orthorhombic calcium orthostannate (space group Pbam, No. 55), bismuth incorporated on the tin sublattice
functional: r2SCAN, against HSE06's band edges
donor transition level below the conduction band minimum: 1.83 eV
acceptor level position above Ev: 2.85 eV
min(ET − EV, EC − ET) for the deepest defect level: 1.83 eV